Calculations on the aqueous cleavage of the Ge-F bond of [GeF5-F]²⁻ by acid hydrolysis with H3O⁺ (explicit solvation by 3 extra waters, 1 molar etchant, dissociative channel) with PBE0-D3(BJ)/SMD//B3LYP-D4 (remark: this method missed its lab check; the change with temperature is unreliable) yield a log10 of the Eyring rate constant per bond (s⁻¹) at 80 °C and 1 M etchant of 2.8 and a log10 of the Eyring rate constant per bond (s⁻¹) at 160 °C and 1 M etchant of 3.0.
Calculations on the aqueous cleavage of the Si-O bond of Si(OSiH3)2(OH)-OSiH3 (a cluster model of SiO2) by water (helped by acetic acid) (with 3 extra explicit water molecules and 1 M etchant, via an associative route) with PBE0-D3(BJ)/SMD//B3LYP-D4 (remark: this method missed its lab check; the change with temperature is unreliable) yield a log10 of the Eyring rate constant per bond (s⁻¹) at 80 °C and 1 M etchant of -0.8.
With PBE0-D3(BJ)/SMD//B3LYP-D4, we obtain for the H2SO4-aided reaction of Si(NH2)3-NHSiH3 (SiN cluster model) with liquid water to break the Si-N bond (1 M pre-complexed etchant, +3 explicit H2O, associative route) (remark: this method missed its lab check; the change with temperature is unreliable; probably overstates the barrier, as another protonated group would leave first; another path, with a much lower barrier, may be taken instead; ωB97M-V's Si-N barriers are far below those from measured etch rates) a log10 of the reaction rate per bond in 1/s from the Eyring equation at 80 °C with the preassociated etchant complex at 1 M of 6.5 and a log10 of the reaction rate per bond in 1/s from the Eyring equation at 160 °C with the preassociated etchant complex at 1 M of 7.7.
With ωB97M-V/C-PCM//B3LYP-D4, we obtain for the aqueous cleavage of the Ge-Si bond of GeH(GeH3)(SiH3)-SiH3 (a cluster model of SiGe) by OH⁻ (3 further explicit waters, etchant at 1 mol/L, direct path with no adduct) (remark: this method missed its lab check; the change with temperature is unreliable; ωB97M-V's barriers for Ge and SiGe are far above those from measured etch rates) a log10 of the Eyring rate constant per bond (s⁻¹) at 80 °C and 1 M etchant of -6.8.
With DLPNO-CCSD(T)/CBS//B3LYP-D4 plus ωB97M-V/SMD solvation, we obtain for water attack on cluster-modeled SiGeSn (SiF3-SnH3) with Si-Sn bond rupture in aqueous solution (neat H₂O, associative path, 3 added explicit H₂O) (remark: this method missed its lab check; the change with temperature is unreliable) a log10 of the per-bond transition state theory rate in s⁻¹ at 80 °C in pure H2O of 1.8 and a log10 of the per-bond transition state theory rate in s⁻¹ at 160 °C in pure H2O of 2.2.
With LC-ωPBE-D3(BJ)/SMD//B3LYP-D4, we obtain for the aqueous B(OH)2-NHSiH3 + HF reaction (B–N cleavage, SiBN cluster model) (with 3 extra explicit water molecules and 1 M etchant, via an associative route) (remark: this method missed its lab check; the change with temperature is unreliable) a log10 of the Eyring rate constant per bond (s⁻¹) at 80 °C and 1 M etchant of 0.7.
Calculations on aqueous Si-O bond rupture in the Si(NHSiH3)2(OH)-OSiH3 cluster model of Si oxynitride with HF as the etching species (with 3 extra explicit water molecules and 1 M etchant, via an associative route) with r²SCAN-D4/SMD//B3LYP-D4 (remark: this method missed its lab check; the change with temperature is unreliable) yield a log10 of the Eyring rate constant per bond (s⁻¹) at 80 °C and 1 M etchant of 4.4.
With PBE0-D3(BJ)/SMD//B3LYP-D4, we obtain for the aqueous cleavage of the Ge-H bond of Ge(GeH3)2F-H (a cluster model of germanium) by HF2⁻ (3 further explicit waters, etchant at 1 mol/L, associative path) (remark: this method missed its lab check; the change with temperature is unreliable; ωB97M-V's barriers for Ge and SiGe are far above those from measured etch rates) a log10 of the Eyring rate constant per bond (s⁻¹) at 80 °C and 1 M etchant of -6.1.
With ωB97M-V/C-PCM//B3LYP-D4, we obtain for the oxidation of the Si-Si bond in the silicon cluster model Si(SiH3)(OH)2-SiH3 by H2SO5 in aqueous solution (3 extra explicit H2O, preassociated etchant at 1 mol/L, concerted oxidation) (remark: this method missed its lab check; the change with temperature is unreliable; B3LYP-D4 and ωB97M-V disagree, so the saddle may be misplaced) a log10 of the reaction rate per bond in 1/s from the Eyring equation at 80 °C with the preassociated etchant complex at 1 M of -6.7 and a log10 of the reaction rate per bond in 1/s from the Eyring equation at 130 °C with the preassociated etchant complex at 1 M of -5.5.
With ωB97M-V/C-PCM//B3LYP-D4, we obtain for the NH3-aided reaction of Si(NHSiH3)2F-NHSiH3 (SiN cluster model) with liquid water to break the Si-N bond (with 3 extra explicit water molecules and 1 M etchant, via an associative route) (remark: this method missed its lab check; the change with temperature is unreliable; a lower path may exist; ωB97M-V's Si-N barriers are far below those from measured etch rates) a log10 of the Eyring rate constant per bond (s⁻¹) at 80 °C and 1 M etchant of 2.7.
Calculations on the aqueous-phase hydrolysis of the Si-C linkage by H3O⁺ in the Si(OH)2F-CH3 cluster representing a low-κ organosilicate dielectric (with 3 extra explicit water molecules and 1 M etchant, via an associative route) with PBE0-D3(BJ)/SMD//B3LYP-D4 (remark: this method missed its lab check; the change with temperature is unreliable; probably too high, as the hydronium must stay beside the bond) yield a log10 of the Eyring rate constant per bond (s⁻¹) at 80 °C and 1 M etchant of -16.7 and a log10 of the Eyring rate constant per bond (s⁻¹) at 160 °C and 1 M etchant of -13.2.
Calculations on the rupture of the Ge–H bond of the Ge model cluster GeH(GeH3)F–H by HF(aq) (with 3 extra explicit water molecules and 1 M etchant, via an associative route) with LC-ωPBE-D3(BJ)/SMD//B3LYP-D4 (remark: this method missed its lab check; the change with temperature is unreliable; ωB97M-V's barriers for Ge and SiGe are far above those from measured etch rates) yield a log10 of the Eyring rate constant per bond (s⁻¹) at 80 °C and 1 M etchant of -7.8.